Computed values

[MS2] AgH4Li3Se4 (P2) (remark: doubtful: it includes the strain energy of another functional's geometry): formation energy = -0.5 eV/atom
[BEEF-vdW] NbRb3Te4 (I-43m): formation energy = -0.8 eV/atom
[N12] ScIn2Al2Sb5 (R3m) (remark: doubtful: it includes the strain energy of another functional's geometry): formation energy = 0.0 eV/atom
[SevenNet-l3i5 (machine-learned potential)] CuCoAl (P-62m): formation energy = -0.1 eV/atom
[r2SCAN+D3(BJ)] AuGaCl4 (P-1) (remark: doubtful: it includes the strain energy of another functional's geometry): formation energy = -1.0 eV/atom
[r2SCAN+D3(BJ)] GaIn5P3Sb3 (P3m1) (remark: doubtful: it includes the strain energy of another functional's geometry): formation energy = -0.2 eV/atom
[BLYP] Al5Ni2Zr (I4/mmm): formation energy = -0.6 eV/atom
[SevenNet-l3i5 (machine-learned potential)] Pb2HfSnO6 (Fm-3m): formation energy = -2.0 eV/atom
[WC] Au2CuSn (Fm-3m): formation energy = 0.0 eV/atom
[SevenNet-0 (machine-learned potential)] CuNaSe3Zr (Cmcm): formation energy = -1.1 eV/atom
[DFT-PBEsol] anti-CdI2-type OTi2 (P-3m1): formation energy = -1.9 eV/atom
[DFT-PBEsol] In3Nb2Sc (Cmmm): formation energy = -0.1 eV/atom